| Formula | Symmetry | System | Method | Computed band gap [eV] |
|---|---|---|---|---|
| L12 VCo3 | - | under biaxial strain of +2.4% in the (001) plane, other dimensions fixed | TM | 0.00 |
| C14H16N2O6 | #2 | P = 4 GPa | DFT (LDA) | 1.50 |
| Ba8Cu3Au3Zn2 | #42 | Fmm2 ordering, 100% unlike pairs | DFT-HSE06 | 0.00 |
| K2InBiBr6 | R3 | - | TM | 1.73 |